According to r²SCAN, an isolated 0.73 nm thick (111) slab of molybdenum (Mo) in Im-3m (8 atomic layers, with 5.8 F atoms/nm² adsorbed in an ordered layer on the top face) has an electronic density of states D(EF) per atom of the conducting material of 0.873 states/(eV atom).

According to r2SCAN on PBEsol geometries, amorphous solid Ta54Si36C10 (melt-quenched) (remark: a learned potential made the glass) has a N(EF) of 0.43 states/(eV atom).

According to PBEsol on rescaled r2SCAN geometries, an isolated [100] wire in vacuum, 0.6 nm in diameter, of copper dialuminide (CuAl2) in I4/mcm (12 atoms per repeat, as Al8Cu4) (remark: partly reconstructed from the ideal cut) has a density of states at the Fermi level of 0.496 states/(eV atom).

At the PBEsol on rescaled r2SCAN geometries level, an isolated [001] wire in vacuum, 0.78 nm in diameter, of titanium monoaluminide (TiAl) in P4/mmm (indices of the four-atom cell, 12 atoms per repeat, as Al6Ti6) shows a density of states at the Fermi level of 0.704 states/(eV atom).

According to r2SCAN on PBEsol geometries, a random distribution of interstitial boron in tantalum metal (Ta) in Im-3m (3.0 per 100 lattice sites) has a density of states at the Fermi level of 1.1 states/(eV atom).

According to LDA on PBEsol geometries, Al randomly substituted for Cu in AlCu3 in Pmmn (6.2 per 100 lattice sites, or 8% of the Cu sites) has a density of states at the Fermi level of 0.26 states/(eV atom).

At the LDA on PBEsol geometries level, a random distribution of interstitial hydrogen in nickel disilicide (NiSi2) in Fm-3m (2.9 per 100 lattice sites) shows a density of states at the Fermi level of 0.23 states/(eV atom).

According to PBEsol on rescaled r2SCAN geometries, a free-standing 0.78 nm thick (001) film of MoSi2 in I4/mmm (6 atomic layers, both faces Si-terminated and cut 1.29 Å above the next Mo layer) has a density of states at the Fermi level of 0.410 states/(eV atom).

At the LDA on PBEsol geometries level, site-exchange disorder in vanadium disilicide (VSi2) in P6_222 (long-range order parameter 0.76, where 1 is ordered and 0 random) shows a density of states at the Fermi level of 0.51 states/(eV atom) and a per-atom energy increase over the pristine crystal of 0.215 eV/atom.

According to r²SCAN, an isolated [111] wire in vacuum, 1.22 nm in diameter, of iridium (Ir) in Fm-3m (55 atoms per repeat) has a density of states at the Fermi level of 1.16 states/(eV atom).

At the r2SCAN on PBEsol geometries level, randomly placed interstitial H atoms in Co in P63/mmc (3.1 per 100 lattice sites, begun with parallel moments) (remark: this functional tends to overestimate metals' moments) shows a density of states at the Fermi level of 0.71 states/(eV atom).

According to PBEsol + non-self-consistent spin-orbit coupling on rescaled r2SCAN geometries, a free-standing 0.8 nm diameter [110] nanowire of PtAl in P213 (24 atoms per repeat, as Al12Pt12) has a density of states at the Fermi level of 0.519 states/(eV atom).

According to r2SCAN on PBEsol geometries, randomly placed Si atoms on Co sites in CoSi2 in Fm-3m (2.9 per 100 lattice sites, or 9% of the Co sites) has a density of states at the Fermi level of 0.25 states/(eV atom).

At the RPBE on rescaled r2SCAN geometries level, an isolated [110] wire in vacuum, 0.8 nm in diameter, of AlIr in Pm-3m (16 atoms per repeat, as Al8Ir8) shows a density of states at the Fermi level of 0.320 states/(eV atom).

At the LDA on PBEsol geometries level, Cl randomly substituted for N in hafnium mononitride (HfN) in Fm-3m (2.9 per 100 lattice sites, or 6% of the N sites) shows a density of states at the Fermi level of 0.32 states/(eV atom).

According to LDA on PBEsol geometries, Al randomly substituted for Ta in tantalum heminitride (Ta2N) in P-3m1 (12.1 per 100 lattice sites, or 18% of the Ta sites) has a density of states at the Fermi level of 0.34 states/(eV atom).

At the r²SCAN level, a free-standing 3.01 nm thick (111) film of RuAl in Pm-3m (35 atomic layers, both faces Al-terminated) shows a density of states at the Fermi level of 0.828 states/(eV atom).

At the r²SCAN level, a free-standing 0.72 nm thick (100) film of Cu in Fm-3m (4 atomic layers, with 7.8 F atoms/nm² adsorbed in an ordered layer on the top face) shows an electronic density of states D(EF) per atom of the conducting material of 0.266 states/(eV atom).

At the r²SCAN level, an isolated 1.1 nm thick (100) slab of cobalt monosilicide (CoSi) in P2_13 (20 atomic layers, both faces Co/Si-terminated and cut 0.87 Å above the next Co/Si layer, with 5.2 F atoms/nm² adsorbed in an ordered layer on the top face) (remark: magnetic here, unlike the bulk, perhaps spuriously; functionals differ widely on its moments) shows an electronic density of states D(EF) per atom of the conducting material of 0.304 states/(eV atom).

At the LDA on PBEsol geometries level, site-exchange disorder in AlRe2 in I4/mmm (long-range order parameter -0.01, where 1 is ordered and 0 random) (remark: a cell changed shape, which a film might not allow) shows a density of states at the Fermi level of 0.56 states/(eV atom) and a per-atom energy increase over the pristine crystal of 0.258 eV/atom.

At the RPBE on rescaled PBEsol geometries level, an isolated [111] wire in vacuum, 0.64 nm in diameter, of cobalt monoaluminide (CoAl) in Pm-3m (14 atoms per repeat, as Al7Co7) shows a density of states at the Fermi level of 0.660 states/(eV atom).

According to r²SCAN, an isolated [001] wire in vacuum, 0.59 nm in diameter, of dimolybdenum nitride (Mo2N) in I4_1/amd (18 atoms per repeat, as Mo12N6) has a smeared DOS at EF (Fermi level inside the gap) of 0.0203 states/(eV atom).

At the GGA-PBEsol level, a random distribution of gold vacancies in purple gold (AuAl2) in Fm-3m (5.8 per 100 lattice sites, or 17% of the Au sites) (remark: many defects may have changed form on relaxing) shows a density of states at the Fermi level of 0.31 states/(eV atom).

At the GGA-PBEsol level, amorphous Ir35Al65 (melt-quenched) (remark: a learned potential made the glass) shows a N(EF) of 0.32 states/(eV atom).

According to r2SCAN on PBEsol geometries, a random distribution of tantalum vacancies in tantalum mononitride (TaN) in P-6m2 (5.9 per 100 lattice sites, or 12% of the Ta sites) has a density of states at the Fermi level of 0.17 states/(eV atom).

According to RPBE on rescaled r2SCAN geometries, an isolated [111] wire in vacuum, 0.56 nm in diameter, of gold (Au) in Fm-3m (10 atoms per repeat) (remark: partly reconstructed from the ideal cut) has a density of states at the Fermi level of 0.275 states/(eV atom).

According to GGA-PBEsol, Pt randomly substituted for Si in platinum monosilicide (PtSi) in Pnma (12.0 per 100 lattice sites, or 24% of the Si sites) (remark: the perfect host distorts too; the lattice partly rebuilt itself on relaxing; a cell changed shape, which a film might not allow) has a density of states at the Fermi level of 0.38 states/(eV atom).

At the PBEsol on rescaled r2SCAN geometries level, an isolated 0.65 nm thick (112) slab of tantalum monophosphide (TaP) in I4_1md (6 atomic layers, unlike faces with the top one Ta-terminated) (remark: functionals differ widely on its moments) shows a density of states at the Fermi level of 0.800 states/(eV atom).

At the r2SCAN on PBEsol geometries level, a random distribution of interstitial nitrogen in ruthenium metal (Ru) in P6_3/mmc (3.1 per 100 lattice sites) shows a density of states at the Fermi level of 0.79 states/(eV atom).

At the PBEsol + non-self-consistent spin-orbit coupling on rescaled r2SCAN geometries level, an isolated [100] wire in vacuum, 0.46 nm in diameter, of rhodium monosilicide (RhSi) in P2_13 (6 atoms per repeat, as Rh3Si3) (remark: partly reconstructed from the ideal cut) shows a density of states at the Fermi level of 0.536 states/(eV atom).

According to GGA-PBEsol, an isolated 1.81 nm thick (111) slab of platinum (Pt) in Fm-3m (8 atomic layers) has a density of states at the Fermi level of 2.22 states/(eV atom).

According to r²SCAN, an isolated [100] wire in vacuum, 0.47 nm in diameter, of titanium disilicide (TiSi2) in Fddd (with a the shortest axis and c the longest, 6 atoms per repeat, as Ti2Si4) (remark: partly reconstructed from the ideal cut; magnetic here, unlike the bulk, perhaps spuriously; another spin state competes) has a smeared DOS at EF (Fermi level inside the gap) of 0.0043 states/(eV atom).